At the DFT-HSE06 level, SrYInTe3 (C2/m) shows a magnetic moment of 0.00 μ_B/atom.
At the DFT-r2SCAN level, TcMn2B4 (Immm) shows a maximum local magnetic moment of 2.36 μB, a magnetization of 0.00 T, a magnitude of the spin polarisation of the Fermi-level density of states of 0.0 % and an energetic preference for ferromagnetism over the lowest-lying alternative ordering of -19 meV per magnetic atom.